DFT results

- ordered CdSe0.75S0.25 (space group P-43m): PBEsol elastic Debye temperature 188.6 K